Computed values

We ran r2SCAN ΔSCF on r2SCAN+rVV10 geometries on a surface Ir atom (bonded to O and 9 Ir, and to C and Co of the adsorbate; 1.2 Å below the adsorbate-free surface's top heavy atom) beside intact adsorbed Co(CO)3(NO) on Ir(111)-(2×2) with 0.25 ML of O in fcc sites (coverage 0.98 per nm²) (remark: its lab check passed, but had no case like this; partly dissociated, with a bond stretched by over 18%; at best metastable, as a reacted form is lower) and found that its core-level Ir 4f7/2 binding energy (from the Fermi level, calibrated to one measured line) is 60.91 eV, its core-level Ir 4f7/2 binding-energy shift (relative to the substrate's own line) is 0.11 eV, its initial-state part of the Ir 4f7/2 shift (relative to the substrate's own line) is -0.08 eV and its final-state (screening) part of the Ir 4f7/2 shift (relative to the substrate's own line) is 0.19 eV.